| crystal | symmetry | functional | volume [Å³/atom] |
|---|---|---|---|
| Li9Mg2CdO3 | No. 164 | r2SCAN meta-GGA | 13.6 |